First-principles data

A neutral gallium self-interstitial in ZnGa$_2$SSe$_3$ in No. 1 (cell size N$_{atoms}$ = 35) was studied in r2SCAN, where its largest atomic shift in the host crystal equals 2.352 Å. Within r2SCAN, a neutral arsenic self-interstitial in Ga$_2$Al$_2$PAs$_3$ in No. 42 (cell size N$_{atoms}$ = 40) is found to have a largest atomic shift in the host crystal of 1.159 Å. Within r2SCAN, neutral boron at an interstitial site in Ba$_3$Mg$_4$Au$_4$ in No. 71 (cell size N$_{atoms}$ = 33) is found to have a largest atomic shift in the host crystal of 0.592 Å. A neutral F interstitial in Sc2IrBiO8 in Cmmm (24-atom cell) was studied in r2SCAN (remark: not the ground state), where its largest atomic shift in the host crystal equals 1.008 Å.